Q: What does PBEsol give for the Au-Ag-In compound Au6AgIn2 (P4_2/mnm)?
A: The density of states within about 0.4 eV of the Fermi energy is 0.260 states/eV per atom.